* ZnSnP2 (100) on top of AlAs (100), fit 2: r2SCAN+rVV10 with dielectric-dependent hybrid r2SCAN band edges (remark: not checked against measurements) valence-band offset (ZnSnP2 minus AlAs) 0.33 eV, conduction-band offset (ZnSnP2 minus AlAs) -0.13 eV
* cubic CdSe (110) on top of cubic CdS (110): HSE06 valence-band offset (CdSe minus CdS) 0.61 eV